* HfPtS4 (P-3m1, no. 164), (0001)-plane biaxial strain: +1%: LDA volume 19.4 Å³/atom
* CuPt4 (I4/m, no. 87), (001)-plane biaxial strain: -0.8%: PBEsol lowest optical phonon at the zone centre (negative if imaginary) 106.2 cm⁻¹